GW (G0W0 from PBE) gives BeZnS2 (beryllium zinc sulfide) in P3m1 (+3% biaxial strain in the (0001) plane) a calculated band gap of 4.35 eV.

HSE06 gives cubic lead titanate a calculated band gap of 2.75 eV.